Simulation summary

Within SG4, hexagonal Nb4AlC2As (No. 187) is found to have a mean density of states in a window of roughly ±0.4 eV centred on E_F of 0.367 states/eV per atom.
Within DFT (r2SCAN), the (0 0 1) surface of monoclinic Hf2RuAu6 (No. 12) (film 12.4 angstroms in thickness) is found to have a work function φ of 4.62 eV.
Within MS0, an In_Si center in monoclinic SiS2 (silicon disulfide) (No. 14) (25% In doping) is found to have a total spin magnetic moment of the cell of 1 μ_B and a largest local spin magnetic moment μ_spin of 0.348 μ_B.
The (1 0 0) surface of tetragonal RbCuCl3 (rubidium copper trichloride) (No. 140) (film 14.1 angstroms in thickness) was studied in PBEsol+D3(BJ), where its calculated VBM–CBM gap equals 0.00 eV.
Within DFT (PBEsol), the (11-20) surface of trigonal SrYPt2P2 (No. 164) (film 8.2 angstroms in thickness) is found to have a surface energy of 1.38 J/m^2.
A neutral V_Ta center in orthorhombic TaNb2N3 (No. 44) (24-site supercell, all Δμ = 0 relative to the elemental phases) was studied in r²SCAN-L (remark: doubtful: it includes the strain energy of another functional's geometry), where its E_f equals 3.73 eV.
A W_Ti center in tetragonal Ti4O5 (No. 87) (site fraction 1/16) was studied in hybrid DFT (HSE06), where its mean density of states in a window of roughly ±0.4 eV centred on E_F equals 0.205 states/eV per atom.
The (110) surface of MgScNi (P4/mmm) (4.5 Å film) was studied in hybrid DFT (HSE06), where its mean density of states in a window of roughly ±0.2 eV centred on E_F equals 0.558 states/eV per atom.
An In_Zn center in monoclinic MgZn2S3 (No. 8) (site fraction 1/10) was studied in BEEF-vdW, where its total spin magnetic moment of the cell equals 0.924 μ_B and its largest local spin magnetic moment μ_spin equals 0.232 μ_B.
The (0 0 1) surface of orthorhombic CoPt2 (No. 63) (film 9.5 angstroms in thickness) was studied in optPBE-vdW, where its mean density of states in a window of roughly ±0.2 eV centred on E_F equals 1.255 states/eV per atom, its spin polarization ratio near the Fermi energy equals -48.08 % and its largest local spin magnetic moment μ_spin equals 1.958 μ_B.
Within BEEF-vdW, the (1 0 0) surface of tetragonal Cd3Zn2SeTe4 (No. 119) (film 8.8 angstroms in thickness) is found to have a calculated VBM–CBM gap of 1.28 eV.
cubic LiSr4Nb3O12 (No. 229) was studied in DFT (PBEsol), where its cell volume per atom equals 12.8 Å3/atom.